Computed values

| formula | space group | method | remark | result |
|---|---|---|---|---|
| Fe3Mn4Sb3 | P-3m1 | r2SCAN+rVV10 | - | calculated density 7.39 g/cm³; energy above the lowest-energy combination of other phases 107 meV per atom; cohesive energy (E_coh) 3.74 eV per atom; density of states at the Fermi energy 0.42 per eV per atom |
| Fe2Mg3H14 | P-4 | DFT-r2SCAN | - | ΔHf -0.16 eV per atom |
| K2VO9Se2 | Cc | r2SCAN+U+rVV10 | - | calculated density 3.74 g/cm³; energy above the lowest-energy combination of other phases 1 meV per atom |
| ThFeMnCaO6 | P21 | DFT-r2SCAN | - | magnetic moment 0.00 μ_B/atom |
| Ta3SiBi2 | C2 | r2SCAN+rVV10 | - | ΔHf -0.22 eV per atom |
| Cu3Ga2P4 | P3m1 | r2SCAN+rVV10 | - | magnetic moment 0.00 μ_B/atom |
| VTiNd2O6 | P4/mnc | DFT-r2SCAN | 4f moments left out | magnetic moment 0.00 μ_B/atom |
| Ba3IrO5 | C2/c | DFT-r2SCAN | - | ΔHf -2.29 eV per atom |